Simulation summary

According to DFT-PBE, a (11-20) slab of InGaP2 [P3m1, No. 156] (8.1 Å thick) has an EA of 3.77 eV.
At the DFT (LDA) level, a (11-20) slab of ScCu2InO4 [P-3m1, No. 164] (8.1 Å thick) shows an EA of 4.08 eV.
At the DFT-PBE level, Pb2ZrTiO6 [I4mm, No. 107] (remark: doubtful: the cell and its end members may not have kept one structure) shows an enthalpy of mixing ΔH_mix from the P4mm end members PbTiO3 and PbZrO3 of 12.11 meV per atom.
According to DFT-PBE, BiSbFe2O6 [R3, No. 146] has a largest single-site spin moment (m_max) of 3.720 Bohr magnetons.
According to DFT-PBEsol, a (001) slab of rocksalt MgSe [Fm-3m, No. 225] (16.3 Å thick) has a surface formation energy of 0.41 J/m^2.
At the DFT-PBEsol level, W2CrMoO12 [P4, No. 75] shows a crystal density of 5.644 g/cm^3, a ⟨dNN⟩ of 1.773 Å, a length of lattice vector a of 5.113 Å, a lattice parameter c of 7.966 Å, an average distance d_avg from Mo to the 5 nearest atoms of 1.848 Å and an average distance d_avg from Cr to the 5 nearest atoms of 1.756 Å.
According to DFT-r2SCAN, Fe4Co [C2/m, No. 12] (remark: doubtful: it includes the strain energy of another functional's geometry) has an E_f of 0.69 eV/atom.
At the DFT-r2SCAN level, MoSeTe [Pmn21, No. 31] (remark: doubtful: it includes the strain energy of another functional's geometry) shows an E_f of -0.46 eV/atom.
According to DFT-PBEsol, the point defect B_Si in Ru4GeSi3 [R3, No. 146] (1 in every 12 substituted) has a substitutional energy of 1.90 eV.
At the DFT-PBEsol level, a (110) slab of MnZn [Pm-3m, No. 221] (4.2 Å thick) shows a vacuum work function of 4.52 eV.
At the AM05 level, a (11-20) slab of Cd2SSe [R3m, No. 160] (4.2 Å thick) shows an ionisation energy of 5.90 eV.
According to DFT-PBEsol, the neutral point defect V_Si (site 2 of 7) in Ge3Si7 [Cm, No. 8] (cell size N_atoms = 30) has a mean radial displacement of the defect's first coordination shell (positive outward) of -0.332 Å and a maximum change in position of a host atom of 0.609 Å.
According to r²SCAN+D3(BJ), a two-dimensional structure of W2Se3S [Cm, No. 8] (1-layer-thick film) has an EA of 3.69 eV.
According to PBE+D3, GaAl2As3 [Imm2, No. 44] has a Hill shear modulus of 40.21 GPa and an E_Hill of 101.1 GPa.
At the DFT-PBEsol level, a two-dimensional structure of Ge3Sb6SeS2Te9 (remark: doubtful: the cell and its end members may not have kept one structure) shows a ΔE_mix vs. isostructural 2D GeSb2SeTe3 and 2D GeSb2STe3 of 1.937 meV per atom.
According to DFT-PBEsol, Au substituting for Pt in MoPt [Pmma] (25% Au) has a length of lattice vector a of 4.481 Å, a b of 2.734 Å, a lattice parameter c of 4.934 Å, a ⟨dNN⟩ (dopant site, 12-fold coordination) of 2.784 Å and a volume change per atom of 1.603 %.
At the optB88-vdW level, the neutral point defect V_In (next to 10 In and 2 Sn) in In5Sn [R32, No. 155] (biaxially strained by +2% in the (0001) plane, cell of 24 atoms) shows a density of states within about 0.4 eV of the Fermi energy of 0.506 states/eV per atom.
According to r²SCAN+D3(BJ)-ATM+SOC, the (010) surface of ZrTa [Cmmm] (14.3 Å film) has a DOS at EF of 1.458 states/eV per atom.
At the DFT-PBE level, a (10-10) slab of NiZnSn2 [P-3m1, No. 164] (7.3 Å thick) shows a ⟨dNN⟩ of 2.564 Å, an extent of the slab's atomic coordinates along the surface normal of 5.771 Å and a closest atom–atom distance of 2.533 Å.
According to r²SCAN+D3(BJ), In4Ga2ScAlN8 [C2, No. 5] has an E_f of -0.65 eV/atom.
According to PBE+D3(BJ), the neutral point defect V_S (site 2 of 2) in WMoS2Te2 [Pmn21, No. 31] (cell size N_atoms = 24) has a mean radial displacement of the defect's first coordination shell (positive outward) of 0.077 Å and a maximum change in position of a host atom of 0.120 Å.
At the DFT-PBEsol level, HfTi4N5 [R-3m, No. 166] shows a density of states within about 0.4 eV of the Fermi energy of 0.382 states/eV per atom.
At the DFT (LDA) level, a (001) slab of CaGe (~8 Å thick) shows a density of states within about 0.2 eV of the Fermi energy of 0.491 states/eV per atom.
According to PET-OMat-S (machine-learned potential), Fe substituting for Mo in a sheet of MoS2 (1 in 12) has a substitutional energy of 2.50 eV.
At the PBEsol+D3(BJ) level, a (11-20) slab of ZnSiN2 [R3m, No. 160] (7.6 Å thick) shows a computed minimum direct energy gap of 1.189 eV.
According to DFT-r2SCAN, the neutral point defect Se_S in MgCdSSe [P3m1, No. 156] (cell size N_atoms = 36) has a mean radial displacement of the defect's first coordination shell (positive outward) of 0.087 Å and a maximum change in position of a host atom of 0.095 Å.
At the revPBE level, the point defect Sn_Nb in TiNbCo4 [F-43m, No. 216] (1 in every 4 substituted) (remark: doubtful: it includes the strain energy of another functional's geometry) shows a substitutional energy of 0.67 eV.
According to DFT (LDA), Ta2NbCN2 [Amm2] has an E_f of -1.15 eV/atom.
According to PBEsol+D3, the neutral point defect As_Al in Ba3AlAs3 [Cmce, No. 64] (28-atom cell, μi = μi(pure element)) (remark: doubtful: it includes the strain energy of another functional's geometry) has an energy of formation of 1.69 eV.
According to PET-MAD-S 1.6 (machine-learned potential), MgCdZn2S4 [P3m1, No. 156] has a softest optical mode frequency at q = 0 (negative if unstable) of 40.06 1/cm.
At the DFT-r2SCAN level, δ′-Ti2N shows a density of states within about 0.2 eV of the Fermi energy of 0.420 states/eV per atom.
At the DFT (LDA) level, a (110) slab of CsI (~11 Å thick) shows an ionisation energy of 5.37 eV.